First-principles data

[r2SCAN+U] Mg2InWO6 (P1): first moment of the normalized magnesium partial phonon density of states = 325 cm⁻¹, first moment of the normalized indium partial phonon density of states = 174 cm⁻¹, first moment of the normalized tungsten partial phonon density of states = 184 cm⁻¹, first moment of the normalized oxygen partial phonon density of states = 448 cm⁻¹
[r2SCAN+U] orthorhombic Mg2NiO4 (Imma): first moment of the normalized magnesium partial phonon density of states = 360 cm⁻¹, first moment of the normalized nickel partial phonon density of states = 355 cm⁻¹, first moment of the normalized oxygen partial phonon density of states = 485 cm⁻¹
[r2SCAN+U] Cs2NaCrF6 (R-3m): first moment of the normalized cesium partial phonon density of states = 68 cm⁻¹, first moment of the normalized sodium partial phonon density of states = 209 cm⁻¹, first moment of the normalized chromium partial phonon density of states = 338 cm⁻¹, first moment of the normalized fluorine partial phonon density of states = 270 cm⁻¹
[r²SCAN] Ag2GeTeO6 (P-31c): first moment of the normalized silver partial phonon density of states = 81 cm⁻¹, first moment of the normalized germanium partial phonon density of states = 275 cm⁻¹, first moment of the normalized tellurium partial phonon density of states = 248 cm⁻¹, first moment of the normalized oxygen partial phonon density of states = 462 cm⁻¹